Task: estimate the DFT-PBE result for SnCd3Pt3Sb (Pm, #6) (+2% biaxial strain in the (100) plane, other dimensions held).
Answer: computed energy band gap 0.00 eV

Q: What does DFT-PBEsol give for FeCo3 (C2/m, #12) (-2.4% biaxial strain in the (001) plane)?
A: The computed energy band gap is 0.00 eV.

Task: estimate the r²SCAN+D4 result for β-silicon nitride (started as P63/m).
Answer: computed energy band gap 4.97 eV
In the lab, Si3N4 (amorphous) shows a band gap of 5.0 eV (approximate value).

Task: estimate the DFT-r2SCAN result for AgCu2Sn (Pm).
Answer: computed energy band gap 0.00 eV